Within LAK on r2SCAN geometries, a Zn atom (bonded to 4 O; 3.68 Å from the defect) at an O vacancy (charge 0; the missing O was bonded to 3 Ga; nearest metals Ga at 1.6 Å, Ga at 1.7 Å, Ga at 2.4 Å, Zn at 3.0 Å and Zn at 3.4 Å) in amorphous gallium zinc oxide with an atomic Ga:Zn ratio of 1:1 (remark: such values missed their lab check; a learned potential made the glass; the sign means little, as η is near 1) is found to have a C_Q(⁶⁷Zn) of 29.1 MHz.

A Zn atom (bonded to 3 O; 3.94 Å from the defect) at an O vacancy (charge +2; the missing O was bonded to 3 In; nearest metals In at 2.1 Å, In at 2.2 Å, In at 2.4 Å, Ga at 3.2 Å and In at 3.3 Å) in amorphous InGaZnO4 was studied in LAK on r2SCAN geometries (remark: such values missed their lab check; a learned potential made the glass), where its C_Q(⁶⁷Zn) equals 53.7 MHz.

A Zn atom (neighbours O at 1.87, 1.94 and 2.01 Å; H at 1.62 Å; nearest metal Zn at 2.70 Å; 1.62 Å from the defect) at an O vacancy holding two H (charge 0; as two H on metals; the missing O was bonded to 2 In and 1 Zn; nearest metals Zn at 2.0 Å, In at 2.1 Å, Zn at 2.9 Å, In at 3.1 Å and Zn at 3.4 Å) in amorphous In-Ga-Zn-O (In:Ga:Zn = 2:1:2) was studied in LAK on r2SCAN geometries (remark: such values missed their lab check; a learned potential made the glass; includes a lasting rearrangement of the glass), where its C_Q(⁶⁷Zn) equals 12.2 MHz and its EFG asymmetry parameter η equals 0.22.

Within LAK on r2SCAN geometries, a Zn atom (neighbours O at 1.96, 2.00, 2.06 and 2.14 Å; H at 1.67 Å; nearest metal In at 3.00 Å; 1.67 Å from the defect) at interstitial H (charge -1; as H on metal; nearest metals Zn at 1.7 Å, In at 1.9 Å, In at 2.7 Å, In at 3.1 Å and In at 3.2 Å) in amorphous In-Zn oxide (In:Zn = 2:1) (remark: such values missed their lab check; a learned potential made the glass; usually not the lowest form at this charge; the sign means little, as η is near 1) is found to have a C_Q(⁶⁷Zn) of 9.7 MHz and an EFG asymmetry parameter η of 0.99.

A Zn atom (bonded to 4 O; 2.73 Å from the defect) at an O vacancy (charge +2; the missing O was bonded to 2 In and 1 Zn; nearest metals Zn at 2.2 Å, In at 2.3 Å, In at 2.4 Å, Zn at 2.7 Å and In at 3.0 Å) in amorphous In-Ga-Zn-O (In:Ga:Zn = 3:1:2) was studied in LAK on r2SCAN geometries (remark: such values missed their lab check; a learned potential made the glass; includes a lasting rearrangement of the glass; the sign means little, as η is near 1), where its C_Q(⁶⁷Zn) equals -13.2 MHz.

Within HSE06 on r2SCAN geometries, a Zn atom (bonded to 4 O at 1.92 to 2.02 Å) in amorphous gallium zinc oxide with an atomic Ga:Zn ratio of 1:2 (defect-free, quenched sample 7) (remark: such values missed their lab check; a learned potential made the glass) is found to have a C_Q(⁶⁷Zn) of 23.1 MHz.

A Zn atom (bonded to 4 O; 3.29 Å from the defect) at interstitial H (charge -1; as H on metal; nearest metals Zn at 1.6 Å, Zn at 1.8 Å, Ga at 2.5 Å, Zn at 3.1 Å and Zn at 3.3 Å) in amorphous In-Ga-Zn-O (In:Ga:Zn = 1:3:6) was studied in DFT (r2SCAN) (remark: such values missed their lab check; a learned potential made the glass; usually not the lowest form at this charge), where its C_Q(⁶⁷Zn) equals -15.5 MHz and its EFG asymmetry parameter η equals 0.42.

A Zn atom (bonded to 4 O; 2.76 Å from the defect) at interstitial H (charge -1; as H on metal; nearest metals In at 1.8 Å, In at 2.2 Å, Zn at 2.8 Å, In at 3.2 Å and Ga at 3.4 Å) in amorphous In-Ga-Zn-O (In:Ga:Zn = 3:2:1) was studied in HSE06 on r2SCAN geometries (remark: such values missed their lab check; a learned potential made the glass; usually not the lowest form at this charge), where its C_Q(⁶⁷Zn) equals -24.9 MHz.

A Zn atom (bonded to 5 O; to 6 O without the defect; 2.73 Å from the defect) at interstitial H (charge +1; as a hydroxyl; nearest metals Ga at 2.4 Å, Ga at 2.4 Å, Zn at 2.6 Å, Zn at 2.7 Å and In at 2.8 Å) in amorphous In-Ga-Zn oxide (In:Ga:Zn = 1:2:1) was studied in DFT (r2SCAN) (remark: such values missed their lab check; a learned potential made the glass), where its C_Q(⁶⁷Zn) equals -19.4 MHz and its EFG asymmetry parameter η equals 0.24.

Within DFT (r2SCAN), a Zn atom (bonded to 4 O; to 5 O without the defect; 2.15 Å from the defect) at an O vacancy holding one H (charge +1; as H on metal; the missing O was bonded to 2 Ga and 1 Zn; nearest metals Ga at 1.7 Å, Zn at 2.2 Å, Ga at 2.2 Å, Zn at 2.8 Å and Ga at 3.2 Å) in amorphous In-Ga-Zn oxide (In:Ga:Zn = 2:3:1) (remark: such values missed their lab check; a learned potential made the glass; includes a lasting rearrangement of the glass) is found to have a C_Q(⁶⁷Zn) of 9.1 MHz and an EFG asymmetry parameter η of 0.40.

A Zn atom (bonded to 4 O; 3.14 Å from the defect) at interstitial H (charge -1; as H on metal; nearest metals Zn at 1.7 Å, Zn at 1.8 Å, Zn at 2.8 Å, Zn at 3.1 Å and In at 3.5 Å) in amorphous indium zinc oxide with an atomic In:Zn ratio of 1:1 was studied in HSE06 on r2SCAN geometries (remark: such values missed their lab check; a learned potential made the glass; usually not the lowest form at this charge), where its C_Q(⁶⁷Zn) equals 12.6 MHz.

Within DFT (r2SCAN), a Zn atom (with a share of the trapped electrons; neighbours O at 1.91, 1.98 and 2.33 Å; nearest metal Ga at 2.50 Å; 1.72 Å from the defect) at an O vacancy (charge 0; the missing O was bonded to 1 In, 1 Ga and 2 Zn; nearest metals Ga at 1.5 Å, Zn at 1.7 Å, Zn at 2.1 Å, In at 2.4 Å and Zn at 3.4 Å) in amorphous In-Ga-Zn-O (In:Ga:Zn = 4:2:3) (remark: such values missed their lab check; a learned potential made the glass; the sign means little, as η is near 1) is found to have a C_Q(⁶⁷Zn) of 28.7 MHz and an EFG asymmetry parameter η of 0.99.